When Sc4GaSnC2 (P-6m2) is calculated with r2SCAN meta-GGA, the energy width ΔE of the hyperbolic window is 0.40 eV and the mean imaginary dielectric constant ε₂ due to interband transitions at wavelengths of 800 to 2500 nm is 16.
We ran r2SCAN meta-GGA on Ni2AgZn9 (P4/mmm, #123) and found that its energy width ΔE of the hyperbolic window is 0.00 eV and its mean imaginary dielectric constant ε₂ due to interband transitions at wavelengths of 800 to 2500 nm is 14.
We ran r2SCAN meta-GGA on Mg5Bi (Pmmn, #59) and found that its energy width ΔE of the hyperbolic window is 0.00 eV and its mean imaginary dielectric constant ε₂ due to interband transitions at wavelengths of 800 to 2500 nm is 71.
We ran r2SCAN meta-GGA on SrPt3Si2 (P63/mmc) and found that its energy width ΔE of the hyperbolic window is 1.57 eV and its mean imaginary dielectric constant ε₂ due to interband transitions at wavelengths of 800 to 2500 nm is 22.